Simulation summary

PBEsol+DMFT at 600 K with a fixed double counting, paramagnetic predicts that FePdP (space group Pnma) (double counting: fixed, kelvin: 600) has a paramagnet's gap by DMFT of 0.0 eV, a mass enhancement by DMFT of 2.0, an electronic heat capacity coefficient γ by DMFT, per formula unit of 21.0 mJ/(mol K²), a paramagnet's largest lasting local moment along one axis by DMFT of 0.8 μB and a largest instantaneous local moment along one axis by DMFT of 1.82 μB.
PBEsol+DMFT at 600 K with J = 0.38 eV, paramagnetic predicts that NaTlMnO4 (space group P-3m1) (j: 0.38, double counting: following, kelvin: 600) has a paramagnet's gap by DMFT of 0.0 eV, a mass enhancement by DMFT of 1.7, an electronic heat capacity coefficient γ by DMFT, per formula unit of 38.4 mJ/(mol K²), a paramagnet's largest lasting local moment along one axis by DMFT of 0.7 μB and a largest instantaneous local moment along one axis by DMFT of 1.77 μB.
PBEsol+DMFT at 600 K with a fixed double counting, paramagnetic predicts that CoSSe (space group P213, cubic) (double counting: fixed, kelvin: 600) has a paramagnet's gap by DMFT of 0.0 eV, a mass enhancement by DMFT of 2.6, an electronic heat capacity coefficient γ by DMFT, per formula unit of 19.4 mJ/(mol K²), a paramagnet's largest lasting local moment along one axis by DMFT of 0.8 μB and a largest instantaneous local moment along one axis by DMFT of 1.52 μB.
PBEsol+DMFT at 600 K with a fixed double counting, paramagnetic gives L21 FeRu2Si (double counting: fixed, kelvin: 600) a paramagnet's gap by DMFT of 0.0 eV, a paramagnet's largest lasting local moment along one axis by DMFT of 2.7 μB and a largest instantaneous local moment along one axis by DMFT of 2.88 μB.